Calculated properties

With MACE-MPA-0 (machine-learned potential), we obtain for SiSeS in Pccm (remark: doubtful: it includes the strain energy of another functional's geometry) an E$_{rel}$ (reference: Pbcm ordering, 33% unlike pairs) of 2.729 meV per atom.